Calculated properties

Compound; Symmetry; System; Functional; Result
tetragonal Fe8Co; I4/mmm, no. 139; -; EAM (force field); lowest q = 0 optical phonon frequency ν_opt (minus sign if imaginary) 99.67 cm^-1
monoclinic PbMg2Se3; P2_1/m, no. 11; -; PET-OMat-S (machine-learned potential); lowest q = 0 optical phonon frequency ν_opt (minus sign if imaginary) 44.60 cm^-1
tetragonal V5ReRu4; P4/mmm, no. 123; -; GGA-PBEsol; lowest q = 0 optical phonon frequency ν_opt (minus sign if imaginary) 65.41 cm^-1
C3H9Br2IS; C2/c; -; HSE; lowest q = 0 optical phonon frequency ν_opt (minus sign if imaginary) 12.13 cm^-1
hexagonal LaGa2; P6/mmm, no. 191; -2% strain applied along the [1-100] axis; SG4; lowest q = 0 optical phonon frequency ν_opt (minus sign if imaginary) 66.40 cm^-1
cubic Mg6TiSe8; Fm-3m, no. 225; -; PBEsol+U; "lowest q = 0 optical phonon frequency ν_opt (minus sign if imaginary) 67.17 cm^-1; mean electronic dielectric constant ε_∞ 7.360; n_∞ (orientational average) 2.713; optical birefringence (extraordinary minus ordinary) 0.000"
hexagonal YPdSi; P6_3/mmc, no. 194; -; PET-OMat-S (machine-learned potential); lowest q = 0 optical phonon frequency ν_opt (minus sign if imaginary) -34.03 cm^-1
cubic V6SnPb; Pm-3, no. 200; -; SevenNet-0 (machine-learned potential); lowest q = 0 optical phonon frequency ν_opt (minus sign if imaginary) 66.59 cm^-1
tetragonal In2CrO6; I-42m, no. 121; -; MACE-MPA-0 (machine-learned potential); lowest q = 0 optical phonon frequency ν_opt (minus sign if imaginary) 70.37 cm^-1
rhombohedral RbReF6; R-3m, no. 166; -; SevenNet-l3i5 (machine-learned potential); lowest q = 0 optical phonon frequency ν_opt (minus sign if imaginary) -32.53 cm^-1
cubic Na4Ta3NbO12; Im-3m, no. 229; -; SevenNet-0 (machine-learned potential); lowest q = 0 optical phonon frequency ν_opt (minus sign if imaginary) -110.8 cm^-1
Ag8Sn3; C2/m; -; r²SCAN; lowest q = 0 optical phonon frequency ν_opt (minus sign if imaginary) 41.57 cm^-1
monoclinic Mg2Y2MnS6; C2/m, no. 12; -; MACE-MPA-0 (machine-learned potential); lowest q = 0 optical phonon frequency ν_opt (minus sign if imaginary) -64.49 cm^-1
cubic Y3SiN; Pm-3m, no. 221; -; r²SCAN; lowest q = 0 optical phonon frequency ν_opt (minus sign if imaginary) 139.8 cm^-1
triclinic Y3CuS6; P-1, no. 2; -; MACE-MPA-0 (machine-learned potential); lowest q = 0 optical phonon frequency ν_opt (minus sign if imaginary) 51.71 cm^-1
delafossite CuInO2; R-3m; -1% uniaxial strain along [1-100]; DFT-LDA; lowest q = 0 optical phonon frequency ν_opt (minus sign if imaginary) 118.8 cm^-1
TiSnSe4O12; P-1; -; MACE-MPA-0 (machine-learned potential); lowest q = 0 optical phonon frequency ν_opt (minus sign if imaginary) 31.75 cm^-1
rhombohedral Hf3Ti2C2N3; R3m, no. 160; -; MACE-MPA-0 (machine-learned potential); lowest q = 0 optical phonon frequency ν_opt (minus sign if imaginary) 77.23 cm^-1
monoclinic VSn2S6; C2/m, no. 12; -; rVV10; lowest q = 0 optical phonon frequency ν_opt (minus sign if imaginary) -91.38 cm^-1
Cu4LiAl; C2/m; -; r²SCAN; lowest q = 0 optical phonon frequency ν_opt (minus sign if imaginary) 122.7 cm^-1
ZrBi; P213; -; PET-OMAD-S (machine-learned potential); lowest q = 0 optical phonon frequency ν_opt (minus sign if imaginary) 72.27 cm^-1
WFeIr2; P4/mmm; -; HSE; lowest q = 0 optical phonon frequency ν_opt (minus sign if imaginary) 91.32 cm^-1
monoclinic Cu4CdSnS6; P2/m, no. 10; -; PET-OMat-S (machine-learned potential); lowest q = 0 optical phonon frequency ν_opt (minus sign if imaginary) -38.06 cm^-1
TaWNbC3; P3m1; -; MACE-MPA-0 (machine-learned potential); lowest q = 0 optical phonon frequency ν_opt (minus sign if imaginary) -28.35 cm^-1